Simulation summary

When Sn3Se2Te [P-3m1] is calculated with PBEsol, the bulk modulus is 53 GPa.